Calculated properties

According to DD-RSH-CAM, Nb$_\text{Al}$ in ordered Sc$_{0.125}$Al$_{0.875}$N (Cm, No. 8) (ordered alloy, Wyckoff position 2a, coordinated by 4 N at an average distance of 1.91 Å) has a nearest-neighbour distance d$_{NN}$ of Nb (neighbour: N), charge +2 of 1.92 Å, an off-center displacement of Nb (charge state +2) of 0.04 Å, a nearest-neighbour distance d$_{NN}$ of Nb (neighbour: N), charge +1 of 1.96 Å, an off-center displacement of Nb (charge state +1) of 0.08 Å, a nearest-neighbour distance d$_{NN}$ of Nb (neighbour: N), charge 0 of 2.07 Å and an off-center displacement of Nb (charge state 0) of 0.24 Å. According to HSE06, Nb$_\text{Al}$ in Al$_{7}$BN$_{8}$ (Cm, No. 8) (alloy with ordered site occupancy, 4b crystallographic site with 4 adjacent nitrogen atoms, 1.90 Å away on average) has a nearest-neighbour distance d$_{NN}$ of Nb (neighbour: N), charge -1 of 1.99 Å, an off-center displacement of Nb (charge state -1) of 0.27 Å, a nearest-neighbour distance d$_{NN}$ of Nb (neighbour: N), charge -2 of 2.11 Å and an off-center displacement of Nb (charge state -2) of 0.35 Å.